Calculated properties

Task: estimate the transition-state theory on rev-vdW-DF2//r2SCAN+rVV10 result for the reaction MoO2Cl2 → MoO2Cl* + Cl* at a full inhibitor layer of butanethiol (bound by BuSH + OH* → C4H9S* + H2O; 3.8 per nm²), less one molecule per cell, on (-111) facet of monoclinic HfO2 bearing 2.3 terminal and 2.3 bridging hydroxyl (OH) groups per square nanometer (10 Pa gas pressure, 1.31 nm² cell) (remark: not checked against measurements; in the adsorbed product the ligand only bridges to the surface; the product can fall back, so it assumes a further step that takes 1 s; with estimated vibrations).
Answer: log₁₀ of the net reaction rate per surface site (s⁻¹) at 250 °C, side reactions ignored -1.1, log₁₀ of the net reaction rate per surface site (s⁻¹) at 400 °C, side reactions ignored -2.6 and log₁₀ of the net reaction rate per surface site (s⁻¹) at 550 °C, side reactions ignored -4.5